First-principles data

Formula, Case, Theory, Remark, Transition level below conduction band (+2/+1) [eV], Transition level below conduction band (+1/0) [eV], Transition level above valence band (+2/+1) [eV], Transition level above valence band (+1/0) [eV]
self-trapped holes (a peroxide at charge +2) in amorphous In-Ga oxide (In:Ga = 1:5), "on atoms within a few Å of an O site at the top of the valence band, originally bonded to Ga at 1.77 Å, Ga at 1.79 Å", DD-PBE0, "a learned potential made the glass; not checked against measurements, and a related check on crystals missed; a single hole may be bound too weakly; one site in one model", 2.63, 2.77, 1.71, 1.57